oxygen vacancy with incorporated nitrogen near the interface between amorphous Al$_2$O$_3$ and the amorphous InGaZnO$_4$ beneath it, in the amorphous Al$_2$O$_3$, 0.4 Å away from interface 2 by TASK (remark: one site in one model; a metastable level in HSE06; includes a wider rearrangement of the stack; an unsure charge correction; the same calculation in HSE06 missed its lab check) -> transition level above valence band of amorphous InGaZnO4 (+4/+3) 0.73 eV
H interstitial near the amorphous SiO$_2$/amorphous InGaZnO$_4$ interface, z = 4.0 Å into a-InGaZnO$_4$ (z = 0 at interface 2), nearest bonded atoms 1 O at q = +1 and 1 Ga at q = -1 by hybrid DFT (HSE06) (remark: one site in one model; a metastable level; this method missed its lab check) -> transition level above valence band of amorphous InGaZnO4 (0/-1) 1.58 eV, transition level below conduction band of amorphous InGaZnO4 (0/-1) 1.04 eV, transition level above valence band of amorphous SiO2 (0/-1) 2.75 eV, transition level below conduction band of amorphous SiO2 (0/-1) 4.72 eV
H interstitial near the amorphous HfO$_2$/amorphous InGaZnO$_4$ interface, 5.8 Å into the amorphous InGaZnO4 from interface 1, bonded to 1 O at charge +1, bonded to 1 Ga + 1 In + 1 Zn at charge -1 by DFT (r2SCAN) (remark: one site in one model; one charge is only metastable; the glass itself may hold the carrier; the same calculation in HSE06 missed its lab check) -> transition level above valence band of amorphous InGaZnO4 (+1/-1) 2.49 eV